With r2SCAN+rVV10, we obtain for polar orthorhombic Hf0.5Zr0.5O2 (space group 29) with cation-site Ho at 12.5% and compensating O vacancies on 3.12% of the O sublattice (σ = 0, Hf14Zr14Ho4O62 SQS (one configuration), monodomain, direction 1 = longest axis, direction 3 = +P defined from the fluorite structure) (remark: not checked against measurements; functionals disagree widely) a piezoelectric modulus d33 of -1.3 pm/V and an effective piezoelectric coefficient d33,f of a clamped film along c of -1.77 pm/V.

With LDA, we obtain for Ca-doped wurtzite ZnS with Ca on 25% of cation sites (σ = 0, monodomain, single SQS configuration, Zn36Ca12S48) (remark: not checked against measurements; uncertain, as one strain is very soft) a piezoelectric modulus d33 of 14.4 pm/V, a piezoelectric modulus d31 of -7.4 pm/V and a piezoelectric modulus d15 of -11.6 pm/V.

With r²SCAN, we obtain for wurtzite ZnO with Ge on 2.08% of the cation sites and compensating vacancies on 2.08% of the cation sites (stress-free, one quasi-random Zn46GeO48 cell, single domain) (remark: the same calculation in r2SCAN+rVV10 missed its lab check) a piezoelectric modulus d33 of 12.1 pm/V, a piezoelectric modulus d31 of -6.0 pm/V, a piezoelectric modulus d15 of -13.2 pm/V and an effective piezoelectric coefficient d33,f of a clamped film along c of 6.02 pm/V.

Calculations on polar orthorhombic (Pca21) Hf0.5Zr0.5O2 with Ba on 3.12% of the cation sites and Ta on 6.25% of the cation sites (stress-free, one quasi-random Zr15Hf14Ta2BaO64 cell, single domain, axis 1 the long one and 3 along the polarization as counted from fluorite) with HSE06 (remark: not checked against measurements) yield a piezoelectric modulus d33 of -1.8 pm/V, a piezoelectric modulus d31 of -6.1 pm/V, a piezoelectric modulus d32 of -1.7 pm/V, a piezoelectric modulus d15 of -3.7 pm/V, a piezoelectric modulus d24 of 8.1 pm/V and an effective piezoelectric coefficient d33,f of a clamped film along c of -3.88 pm/V.

Calculations on cation-deficient wurtzite ZnO with 4.17% of cation sites vacant to compensate In on 8.33% of cation sites (σ = 0, monodomain, single SQS configuration, Zn42In4O48) with r²SCAN (remark: the same calculation in r2SCAN+rVV10 missed its lab check) yield a piezoelectric modulus d33 of 27.9 pm/V, a piezoelectric modulus d31 of -10.4 pm/V, a piezoelectric modulus d15 of -11.9 pm/V and an effective piezoelectric coefficient d33,f of a clamped film along c of 14.74 pm/V.

With HSE06, we obtain for polar orthorhombic Hf0.25Zr0.75O2 (space group 29) with cation-site Gd at 6.25% and compensating O vacancies on 1.56% of the O sublattice (σ = 0, Zr23Hf7Gd2O63 SQS (one configuration), monodomain, direction 1 = longest axis, direction 3 = +P defined from the fluorite structure) (remark: not checked against measurements) a piezoelectric modulus d33 of -1.6 pm/V, a piezoelectric modulus d31 of -3.6 pm/V, a piezoelectric modulus d32 of -2.5 pm/V, a piezoelectric modulus d15 of -3.8 pm/V, a piezoelectric modulus d24 of 6.8 pm/V and an effective piezoelectric coefficient d33,f of a clamped film along c of -3.39 pm/V.

With r²SCAN, we obtain for wurtzite GaN with Be on 4.17% of the cation sites and Hf on 4.17% of the cation sites (stress-free, one quasi-random Ga44Be2Hf2N48 cell, single domain) (remark: the same calculation in r2SCAN+rVV10 missed its lab check) a piezoelectric modulus d33 of 2.8 pm/V, a piezoelectric modulus d31 of -1.4 pm/V, a piezoelectric modulus d15 of -2.7 pm/V and an effective piezoelectric coefficient d33,f of a clamped film along c of 2.06 pm/V.

Calculations on polar orthorhombic Hf0.5Zr0.5O2 (space group 29) with cation-site Tb at 6.25% and compensating O vacancies on 1.56% of the O sublattice (σ = 0, Hf15Zr15Tb2O63 SQS (one configuration), monodomain, direction 1 = longest axis, direction 3 = +P defined from the fluorite structure) with LDA (remark: not checked against measurements) yield a piezoelectric modulus d33 of -3.2 pm/V, a piezoelectric modulus d31 of -0.1 pm/V, a piezoelectric modulus d32 of -2.7 pm/V, a piezoelectric modulus d15 of -1.3 pm/V, a piezoelectric modulus d24 of 8.5 pm/V and an effective piezoelectric coefficient d33,f of a clamped film along c of -4.24 pm/V.

Calculations on polar orthorhombic Hf0.5Zr0.5O2 (space group 29) with cation-site Eu at 12.5% and compensating O vacancies on 3.12% of the O sublattice (σ = 0, Hf14Zr14Eu4O62 SQS (one configuration), monodomain, direction 1 = longest axis, direction 3 = +P defined from the fluorite structure) with HSE06 (remark: not checked against measurements) yield a piezoelectric modulus d33 of -0.6 pm/V, a piezoelectric modulus d31 of 0.3 pm/V, a piezoelectric modulus d32 of -2.7 pm/V, a piezoelectric modulus d15 of 2.3 pm/V, a piezoelectric modulus d24 of 8.4 pm/V and an effective piezoelectric coefficient d33,f of a clamped film along c of -1.47 pm/V.

Calculations on Se-doped wurtzite Zn0.67Mg0.33O (4.17% anion substitution) (σ = 0, monodomain, single SQS configuration, Zn32Mg16O46Se2) with r2SCAN+rVV10 (remark: this method missed its lab check) yield a piezoelectric modulus d33 of 16.2 pm/V, a piezoelectric modulus d31 of -7.3 pm/V, a piezoelectric modulus d15 of -11.1 pm/V and an effective piezoelectric coefficient d33,f of a clamped film along c of 8.05 pm/V.